Calculated properties

hexacoordinate site on the (01-12) face of GaF3, reaction Ga* + 3 F* + 2 HCOOH(g) → Ga vacancy + GaF(HCOO)2(g) + 2 HF(g) at a top Ga atom (originally bonded to 6 F), 2.01 nm² slab cell by HSE06-D3(BJ)//r²SCAN+rVV10 (remark: r2SCAN+rVV10 missed its lab check on which materials etch) => overall reaction energy, normalized per atom removed 3.57 eV